trigonal MoCrS2Se2 in P3m1, no. 156 by PBE+D3(BJ) -> lattice parameter a 3.167 Å, cell parameter along the c axis 12.29 Å